Computed values

Compound & System & Theory & Remark & c-axis lattice strain upon cell relaxation [%] & Linear strain transverse to c on releasing the cell constraint [%] & Ratio of linear lattice strain to dopant concentration, ε/N [Å^3] & Theoretical shift in band-gap energy when only the dopants' lattice strain is included [eV] \\
\hline
Al-doped 4H-SiC (P6₃mc, 1.0×10²¹ cm⁻³, 2.08% of Si sites substituted) & periodic array of neutral dopants, site beside 4 C (hexagonal), at the undoped r2SCAN lattice, site symmetry 3m & r2SCAN meta-GGA & not checked against measurements; another form is close in energy, and other methods may prefer it & 0.145 & 0.104 & 1.17 & -0.002 \\
4H-SiC (P63mc) with Sn on 2.78% of the C sites (1.3×10²¹ cm⁻³) & periodic array of neutral dopants, site beside 4 Si (hexagonal), at the undoped r2SCAN lattice, site symmetry 3m & r2SCAN meta-GGA & not checked against measurements; another form is close in energy, and other methods may prefer it & 1.145 & 1.064 & 8.12 & -0.002 \\